{"formula": "H-adatom-decorated Mn_Mo in isolated 1L 2H-MoSe2", "xc": "HSE06 hybrid DFT", "remark": "the same atoms are lower as another defect; not checked against measurements", "E_bind (neutral pair from neutral constituents, > 0 is attractive) [eV]": 1.48}
{"formula": "Zn_Sn–V_S complex in free-standing monolayer 1T-SnS2", "xc": "HSE06 hybrid DFT", "remark": "not checked against measurements", "E_bind (neutral pair from neutral constituents, > 0 is attractive) [eV]": 2.24}